Relaxed structures from a DFT study of the gas-phase abstraction Al(CH3CH(CH3)O)(CH3)2 + CF3 → Al(CH3C(CH3)O)(CH3)2 + CHF3

They can include metastable forms and fragments. Learned potentials proposed many of the starting structures.

The reactants' complex (1 Al, 6 C, 3 F, 13 H and 1 O atoms, doublet), relaxed in ωB97X-D3(BJ):
24
pbc="F F F"
Al -0.09 -0.564 0.978
C 0.316 1.176 1.772
H -0.363 1.411 2.609
H 0.258 2.004 1.047
H 1.342 1.179 2.183
C -0.785 -2.069 2.006
H -1.348 -2.775 1.375
H 0.054 -2.634 2.45
H -1.434 -1.75 2.838
C 0.211 0.873 -2.255
H -0.775 0.513 -2.588
H 0.055 1.66 -1.498
H 0.724 1.325 -3.118
C 1.028 -0.276 -1.671
H 1.184 -1.027 -2.469
C 2.399 0.188 -1.183
H 2.994 0.609 -2.009
H 2.959 -0.657 -0.753
H 2.292 0.967 -0.409
O 0.317 -0.922 -0.636
F -2.521 1.228 -0.32
C -2.56 0.115 0.388
F -3.099 -0.877 -0.287
F -3.158 0.301 1.55
